WNb6 (space group Fmmm) by DFT (PBEsol) -> lattice constant a 3.245 Å, lattice constant b 4.541 Å, lattice constant c 32.55 Å, density 10.26 g/cm³, mean distance to the nearest neighbour 2.780 Å, shortest distance from W to its first shell of neighbours 2.765 Å